Computed values

Crystal & Symmetry & Case & Method & Remark & Result \\
\hline
SrYAu2Ga2 & P-3m1 & - & rSCAN & doubtful: it includes the strain energy of another functional's geometry & energy of formation -0.83 eV per atom \\
Rb6OTe2 & P-3m1 & - & HSE06 hybrid DFT & doubtful & hole mass (harmonic mean over directions) 1.044 m_e \\
Zn3CdSe3Te & Pmm2, No. 25 & uniaxially strained by +2.4% along [010], zero transverse strain & HISS+SOC & - & computed smallest direct gap 1.868 eV; energy relative to the unstrained cell 4.474 meV/atom; uniaxial stress, positive in tension 2.296 GPa \\
Sc2InGaN4 & Amm2 & -3.6% uniaxial strain along [100] & DFT (PBEsol) & - & computed band gap 1.32 eV \\
MgCa2Te3 & Cc, No. 9 & - & r2SCAN meta-GGA & - & density 3.328 g/cm³; mean distance to the nearest neighbour 2.891 Å; lattice constant a 8.377 Å; lattice constant b 14.72 Å; lattice constant c 8.292 Å; β of the conventional cell 108.1 ° \\
Zn6ScMg2 & P6/mmm, No. 191 & in the Mg2TiZn6 lattice & HSE06 hybrid DFT & - & computed band gap 0.00 eV \\
HgCdPd2Y2Ge4 & C222, No. 21 & - & r2SCAN meta-GGA & - & mean distance from Hg to its 8 nearest neighbours 2.802 Å \\
CdLa3O & Pm-3m & +1% uniaxial strain along [110] & r²SCAN+D3(BJ) & - & volume 26.0 Å³ per atom \\
RuPbTeO6 & P312, No. 149 & (0001) biaxial strain, ε_∥ = +2%, ε_⊥ = 0 & LAK & - & net moment 0.22 μB per atom \\
Ba2TeCl2 & P-3m1, No. 164 & - & HSE06 hybrid DFT & - & computed smallest direct gap 4.031 eV \\
PtMoVTi & F-43m, No. 216 & - & optB88-vdW & - & density of states within about 0.2 eV of the Fermi level 1.226 states/eV per atom; mean Fermi velocity 2.300 10⁵ m/s \\
ZnCu2Br4 & P-42m, No. 111 & at 3 GPa & PBEsol+D3(BJ)-ATM & - & volume 21.6 Å³ per atom \\
RhMn & Pm-3m & - & MACE-MPA-0 (machine-learned potential) & without LO-TO splitting & top optical phonon 197 cm⁻¹ \\
In2MnHgF6 & Fm-3m & - & MACE-MPA-0 (machine-learned potential) & - & lowest optical phonon at the zone centre (negative if imaginary) -57.57 cm⁻¹ \\
Al5PAs4 & I-4, No. 82 & - & DFT (PBEsol) & - & computed smallest direct gap 1.779 eV \\
Ti3Mo2Ni & P4/mmm & on the lattice of Ti3Mo2Al & r2SCAN meta-GGA & - & resistivity from phonons at 300 K (in the basal plane) 40.40 μΩ cm; resistivity from phonons at 300 K (along c) 81.11 μΩ cm; electron-phonon coupling constant λ 1.071; electrons' mean free path at 300 K 1.920 nm \\